First-principles data

[r2SCAN] As₄IO₆Tl (#191): band gap E_g neglecting spin-orbit coupling (r2SCAN) = 3.08 eV